{"compound": "amorphous InGaZnO4 (cooled at 3 K/ps)", "system": "O atom (bonded to 2 In and 2 Ga at 1.91 to 2.23 Å), defect-free, quenched sample 1", "method": "HSE06 on r2SCAN geometries", "remark": "such values missed their lab check; a learned potential made the glass", "quadrupole coupling C_Q of ¹⁷O [MHz]": -2.02}